Computed values

Q: What does MACE-MPA-0 (machine-learned potential) give for Cs4Pd2Te3Se in Cmc21 (ordering with Cm symmetry, 50% of pairs unlike)?
A: The volume is 38 Å³/atom.

Q: What does LDA give for HfNbS4 in P-3m1 (fixed HfNbSe4 cell)?
A: The density of states within about 0.4 eV of the Fermi level is 0.412 states/eV per atom.

Task: estimate the rev-vdW-DF2 result for Ga2ScB3N6 in P-62m (remark: doubtful: it relaxed to a cell whose proportions differ from the given one's by over 8%).
Answer: volume 13 Å³/atom

Task: estimate the HSE result for SrNiPdGaSi in Pma2.
Answer: energy of formation -0.6 eV/atom

Task: estimate the rVV10 result for C8H12O4 in P-1 (remark: without LO-TO splitting).
Answer: top optical phonon 3468 cm-1

Q: What does LDA give for Hf4NbN4 in I4/m?
A: The density of states within about 0.2 eV of the Fermi level is 0.339 states/eV per atom.

Q: What does LAK give for fcc Pd (ε_biax = +0.75% in the (111) plane)?
A: The density of states within about 0.2 eV of the Fermi level is 2.349 states/eV per atom, the mean Fermi velocity is 2.572 10⁵ m/s, the energy relative to the unstrained cell is 1.062 meV/atom and the mean in-plane stress, positive in tension is 1.280 GPa.

Q: What does vdW-DF-C09 give for Ba2PbTiO6 in Fm-3m (ε_biax = +2% in the (001) plane) (remark: doubtful)?
A: The mean electron mass is 0.34 m_e.